Q: What does MS-B86bl give for a neutral V-on-Ta antisite in TaVAl in Imma (36-atom cell, from the pure elements) (remark: doubtful: it includes the strain energy of another functional's geometry)?
A: The formation energy is 0.71 eV.

Task: estimate the DFT-r2SCAN result for a V_Sn^× center (site 3 of 5) in La3ScSn12 in P4/mmm (relative to the pure elements, supercell of 32 atoms).
Answer: formation energy 0.61 eV

Task: estimate the DFT-r2SCAN result for a Hf_i^× center in Hf6FeGe2 in P31m (relative to the pure elements, supercell of 27 atoms).
Answer: formation energy 3.49 eV

Q: What does DFT-r2SCAN give for a Co_Pd^× center (next to 5 Co, 3 Ni and 5 Pd) in Co3Pd2Ni5 in Cm (relative to the pure elements, supercell of 30 atoms)?
A: The formation energy is 0.06 eV.